DFT results

HfSSe (P2$_1$/m), free-standing 2D crystal, 1L | PBE+D3(BJ) | ionization potential (IP): 5.78 eV
Ti$_4$Si$_3$Ge (Fmmm), Ge-site Sb (SbGe), 1/4 substitution | PET-OMat-S (machine-learned potential) | substitution energy E$_{sub}$: 0.86 eV
B$_2$NAs (Pm) | r²SCAN+rVV10 | electronic DOS in a window of about ±0.4 eV centered on the Fermi energy: 0.112 states/eV per atom
sphalerite-type CdSe, neutral Se vacancy defect (VSe), 32-atom supercell, Se-rich conditions | PBE | formation energy: 2.94 eV
CsAsSe$_2$ (P2$_1$/c), neutral As vacancy defect (VAs) (site 1 of 2), calculated in a cell of 32 atoms | PBEsol+D3 (remark: doubtful) | net μ$_{spin}$ per cell: 0.333 Bohr magnetons | maximum site-projected spin moment: 0.122 Bohr magnetons
SnSi$_4$C$_5$ (I$\bar{4}$), neutral C antisite on the Si site (CSi), 40-atom supercell, referenced to the pure elements | PBE (remark: doubtful: it includes the strain energy of another functional's geometry) | formation energy: 3.21 eV
CdZn$_2$Te$_3$ (P3m1), (11$\bar{2}$0) surface plane, t$_{film}$ = 4.5 Å | HSE06@PBE | calculated min. direct gap: 2.895 eV
MgBi (P$\bar{6}$m2), Bi-site Au (AuBi), +1% (0001) epitaxial strain, dopant fraction 1/18 | PBEsol | electronic DOS in a window of about ±0.4 eV centered on the Fermi energy: 0.517 states/eV per atom
Si$_2$N$_2$O (Cmc2$_1$) | PBE | calculated largest energy gap near the Fermi level: 5.138 eV | calculated occupied-unoccupied gap: 5.138 eV
Sr$_2$H$_3$I (P$\bar{3}$m1), I-site Te (TeI), 1/4 substitution | PBEsol (remark: doubtful) | net μ$_{spin}$ per cell: 0.205 Bohr magnetons | maximum site-projected spin moment: 0.018 Bohr magnetons
HfSnS$_3$Se (Cm), free-standing 2D crystal, 1L | PBE+D3(BJ) | mean NN distance: 2.574 angstrom | z$_{max}$ − z$_{min}$ of the atomic positions: 3.106 angstrom | lattice parameter a: 3.668 angstrom | unit-cell parameter b: 6.445 angstrom
TiTaC$_2$ (R$\bar{3}$m), (11$\bar{2}$0) surface plane, t$_{film}$ = 4.6 Å | PBEsol | γ$_{surf}$: 3.99 J/m^2